formula, symmetry, case, method, remark, substitution energy [eV]
La2Si2O7, P21/m, "Cl substituting for O (site 4 of 5), 1 in 28", optB88-vdW, doubtful: it includes the strain energy of another functional's geometry, 5.52